Calculated properties

When the band of the antisymmetric C-H stretch of CH3 bonded to N (the lower in wavenumber of 2 such; 7 modes per cell) at the reacting site before the step O-Mo(NMe2)3* → O-MoH(NMe2)2* + MeN=CH2 (earlier: Mo(NMe2)4 binds at O-H and loses NMe2 as HNMe2) on hydroxylated (101) face of α-cristobalite SiO$_{2}$ with 4.9 OH nm⁻² present as single silanols (1.6 nm² per periodic cell) is calculated with DFT (PBEsol) (remark: not checked against measurements; rough, from few k-points), the in-plane infrared intensity I$_{x}$ + I$_{y}$ per cell is 120 km/mol.